Within r2SCAN, Pd₂AgB (space group R3m) is found to have an absorption of a small sphere in water (400 to 700 nm) of 25 μm²/μm³ and an absorption of a small sphere in water (700 to 1350 nm) of 6.2 μm²/μm³.

Within r2SCAN, CaMgRh (space group Imma) is found to have a volume of 20.7 Å³/atom.

Within r2SCAN, InTiSe2 (space group R3m) is found to have a mean interband ε2 from 800 to 2500 nm of 24.

Within r2SCAN, LaCuPF (space group P4/nmm) is found to have a states at the Fermi level per eV per atom of its element (La 5d) of 0.039, a states at the Fermi level per eV per atom of its element (La 4f) of 0.019, a states at the Fermi level per eV per atom of its element (Cu 3d) of 0.034, a states at the Fermi level per eV per atom of its element (P 3p) of 0.068 and a states at the Fermi level per eV per atom of its element (F 2p) of 0.001.

Within r2SCAN+rVV10, antimony-121 Mössbauer spectra of Li₃Ca₃Bi₂Sb (space group P6̄2m) is found to have an isomer shift against InSb (Sb) of 1.65 mm/s, a quadrupole coupling (Sb) of 1.08 mm/s, a field gradient Vzz (Sb) of -2.47 ×10²¹ V/m² and a field gradient's asymmetry (Sb) of 0.00.

Sc₃SeI₄Br₃ (space group P3m1) was studied in r2SCAN+rVV10, where its field gradient Vzz (Br) equals -15.4 ×10²¹ V/m², its field gradient's asymmetry (Br) equals 0.18, its quadrupole coupling size (Br) equals 115 MHz and its highest NQR line (Br) equals 57.6 MHz.

Within r2SCAN+rVV10, Rb2Np2SnSe6 (space group C2/m) is found to have a band centre from the valence band top (filled shells, Sn 5s) of -5.02 eV, an electrons per atom (filled shells, Sn 5p) of 1.6, an electrons per atom (filled shells, Se 4p) of 4.6 and a band centre from the valence band top (filled shells, Se 4p) of -2.17 eV.

Within r2SCAN+U, olivine MgFeSiO₄ is found to have an electron mass (along a) of 0.53 m_e, an electron mass (along b) of 0.55 m_e and an electron mass (along c) of 0.56 m_e.